Task: estimate the r2SCAN+rVV10//rev-vdW-DF2 result for CHOH adsorbed on Ir(211) precovered with 1.6 (EtCp) per nm² (1.82 nm² cell) (remark: the same calculation in rev-vdW-DF2 missed its lab check on clean surfaces; the clean surface's cell may differ in width).
Answer: adsorption energy penalty vs. the clean surface (positive = weaker binding) -0.03 eV

Q: What does PW6B95-D3(BJ)//ωB97X-D3(BJ) give for the homogeneous gas reaction in which TiH₂Br₂ and AlH₃ swap ligands to yield TiH₃Br and AlH₂Br (remark: not checked against measurements)?
A: The enthalpy change of the reaction at 298 K is 47.9 kJ mol⁻¹.